First-principles data

Sn2CdBi2 [I4/mmm]; PET-OMat-S (machine-learned potential); ΔHf 0.16 eV per atom
BaSrPt2O6 [P3m1]; r2SCAN; ΔHf -1.71 eV per atom
tetragonal AlMn2V3 [P4/mmm]; PBEsol; ΔHf -0.23 eV per atom
cubic NbGaPb2O6 [Fm-3m]; r2SCAN; ΔHf -2.09 eV per atom
orthorhombic Al4CuPt3 [Pmmm]; r2SCAN; ΔHf -0.84 eV per atom
tetragonal AlV2 [I4/mmm]; RPA@r²SCAN; ΔHf -0.20 eV per atom
rhombohedral SnIn3Cu8 [R3m]; optPBE-vdW; ΔHf 0.03 eV per atom
LuOH [R-3m]; r2SCAN; ΔHf -2.47 eV per atom
monoclinic Ir10NbTa [C2/m]; vdW-DF-cx (remark: doubtful: it includes the strain energy of another functional's geometry); ΔHf -0.41 eV per atom
trigonal TiWSi3C5 [P3m1]; r2SCAN; ΔHf -0.04 eV per atom
trigonal Ir2SrO6 [P-31m]; MACE-MPA-0 (machine-learned potential); ΔHf -1.45 eV per atom
monoclinic Cd2BaK2Te4 [C2/m]; MACE-MPA-0+D3(BJ) (machine-learned potential); ΔHf -0.93 eV per atom
orthorhombic Rh2Mo2WNb [Imm2]; TM (remark: doubtful: it includes the strain energy of another functional's geometry); ΔHf 0.06 eV per atom
orthorhombic YBa4SbS8 [Cmmm]; PBEsol; ΔHf -1.61 eV per atom
trigonal NbSn2Al3Ca3O14 [P321]; HSE06; ΔHf -2.67 eV per atom
L12 Pd3V; rSCAN (remark: doubtful: it includes the strain energy of another functional's geometry); ΔHf -0.26 eV per atom
rhombohedral InPt6 [R-3]; r2SCAN; ΔHf -0.08 eV per atom
monoclinic Mo3TaSe6Te2 [Cm]; PET-MAD-S 1.6 (machine-learned potential) (remark: doubtful: it includes the strain energy of another functional's geometry); ΔHf -0.66 eV per atom
monoclinic Ru2As3N [Pm]; r2SCAN; ΔHf -0.02 eV per atom
TaW6Ru [P4/mmm]; HSE06; ΔHf 0.05 eV per atom
cubic Hg3MgTe4 [P-43m]; PBEsol; ΔHf -0.32 eV per atom
rhombohedral Sc4Se3Te3 [R-3m]; HSE06+D3(BJ) (remark: doubtful: it includes the strain energy of another functional's geometry); ΔHf -1.65 eV per atom
orthorhombic CuCoRuTa [Pmmm]; AM05; ΔHf -0.13 eV per atom
trigonal TaNb5C3N3 [P3m1]; BLYP (remark: doubtful: it includes the strain energy of another functional's geometry); ΔHf -0.80 eV per atom